Calculated properties

a-HfO2 (6.7 F/nm²), surface Hf atom (bonded to 7 O, and to Cl of the adsorbate; 3.8 Å below the adsorbate-free surface's top heavy atom) beside intact adsorbed BCl3, coverage 0.84 per nm² by PBEsol ΔSCF on r2SCAN+rVV10 geometries (remark: its lab check passed, but had no case like this; one small patch, and a learned potential made the glass; the surface is metastable, as it has a lower form; less sure for a transition metal in a compound) => Hf 4f7/2 CLS relative to the substrate component 0.63 eV